Calculated properties

Calculations on P_Se in free-standing monolayer 1T-ZrSe2 with r2SCAN+rVV10+SOC (remark: a shallow level, mostly set by the cell's size; depends on the cell's size; one charge is never the lowest in HSE06 (negative U); such values missed their lab check) yield a (0/−) acceptor level above the valence band of 0.16 eV, a (0/−) acceptor level below the conduction band of 0.53 eV and a charge-state transition energy E(0/-1) on the absolute vacuum scale of -5.67 eV.
Calculations on a H interstitial complexed with a F interstitial in monoclinic zirconium(IV) oxide [P2_1/c, no. 14] (in its lowest form at each charge) with DD-r2SCAN (remark: not checked against measurements) yield a (+/0) donor level above the valence band of 1.41 eV, a d(ET − EV)/dp, +1/0 level of 26 meV/GPa and a linear pressure coefficient of E_CBM − ε(+1/0) of -24 meV/GPa.